First-principles data

Calculations on an O atom (bonded to 2 In and 1 Ga at 1.83 to 2.13 Å) in InGaZnO₄ in a low-density amorphous state at 4.75 g/cm³ (quenched sample no. 8, free of defects) with r²SCAN (remark: such values missed their lab check; a learned potential made the glass) yield a ¹⁷O quadrupole coupling C_Q (eQV_zz/h) of 4.32 MHz and a quadrupole asymmetry parameter η of 0.19.